| Crystal | Symmetry | System | Functional | Result |
|---|---|---|---|---|
| CsCuCdSeS | C2/m, No. 12 | - | HSE06 hybrid DFT | volume 29.6 A^3/atom |
| K2CuCoH6 | - | (11-20) film, about 11 Å thick (on the ordered crystal's own axes), with Br for the outermost H | HSE06 hybrid DFT | E$_{vac}$ − E$_{CBM}$ 4.66 eV |